vacuum-separated Hf0.5Zr0.5O2 (111) slab containing 5 cation planes and constructed from the non-centrosymmetric orthorhombic structure (space group Pca2_1), polar axis c, Hf and Zr in alternate planes, at -1.5% biaxial strain, bare
functional: r2SCAN+rVV10
remark: not checked against measurements
avg. O bond length (O CN = 2, negative polar face): 1.99 Å
mean Bader charge qB of oxygen with 2 cation neighbours at the negatively polarised face: -1.25 e
avg. O bond length (O CN = 3, negative polar face): 2.13 Å
mean Bader charge qB of oxygen with 3 cation neighbours at the negatively polarised face: -1.33 e
avg. O bond length (O CN = 4, negative polar face): 2.19 Å
mean Bader charge qB of oxygen with 4 cation neighbours at the negatively polarised face: -1.34 e

a free-standing (110) film of 8 cation layers cut from polar orthorhombic (Pca21) ZrO2, polar axis c, at -3% biaxial strain, bare
functional: r2SCAN+rVV10
remark: not checked against measurements; it may have no barrier to the lower form; only metastable
mean cation–O bond length for 2-coordinate O on the higher-vacuum-level side: 2.06 Å
mean atoms-in-molecules (AIM) charge per O atom bonded to 2 cations at the face whose vacuum level lies higher: -1.25 e
mean cation–O bond length for 3-coordinate O on the higher-vacuum-level side: 2.14 Å
mean atoms-in-molecules (AIM) charge per O atom bonded to 3 cations at the face whose vacuum level lies higher: -1.30 e

vacuum-separated HfO2 (001) slab containing 2 cation planes and constructed from the non-centrosymmetric orthorhombic structure (space group Pca2_1), polar axis c, with 2 H2O taken up on each face and 1 × (H⁺ taken off on the positive face and H⁺ added on the negative face) per 26 Å² cell
functional: r2SCAN+rVV10
remark: not checked against measurements
mean bond distance from O to its 2 nearest-neighbor cations at the surface the polarization points toward: 2.01 Å
mean net Bader charge of O coordinated to 2 metal atoms at the positive polar face: -1.29 e
⟨d(M–OH)⟩ for μ_2-OH on the P+ face: 2.16 Å
mean Bader charge on OH bonded to 2 cations at the positive polar face: -0.68 e

12-cation-layer α-Al2O3(10-10) slab (corundum, R-3c) in vacuum, indexed on a 4.8 × 4.8 × 13.0 Å cell, bare
functional: r2SCAN+rVV10
remark: not checked against measurements
mean surface M–(μ_2-O) bond distance: 1.76 Å
average net atomic charge (Bader) of surface oxygen with 2 cation neighbors: -1.63 e
mean surface M–(μ_3-O) bond distance: 1.88 Å
average net atomic charge (Bader) of surface oxygen with 3 cation neighbors: -1.66 e

unsupported 6-cation-layer slab model of the brookite TiO2 (001) surface, indexed on a 9.2 × 5.4 × 5.1 Å cell, at -2% biaxial strain, bare
functional: r2SCAN+rVV10
remark: not checked against measurements
mean surface M–(μ_2-O) bond distance: 1.84 Å
average net atomic charge (Bader) of surface oxygen with 2 cation neighbors: -1.10 e
mean surface M–(μ_3-O) bond distance: 1.98 Å
average net atomic charge (Bader) of surface oxygen with 3 cation neighbors: -1.18 e